First-principles data

| compound | symmetry | theory | remark | result |
|---|---|---|---|---|
| Ag3LiS2 | R-3m | r²SCAN | doubtful: it relaxed to a cell whose proportions differ from the given one's by over 8% | calculated band gap 2.7 eV |
| monoclinic Rb4AuBr2Cl | P2/m, monoclinic | r²SCAN | doubtful | hole mass (harmonic mean over directions) 2.360 m_e |
| MgScIrPb | F-43m | HSE06 | - | calculated band gap 0.4 eV |
| tetragonal Hf2CB | I4_1/amd, tetragonal | PBEsol | without LO-TO splitting | top optical phonon 603 cm⁻¹ |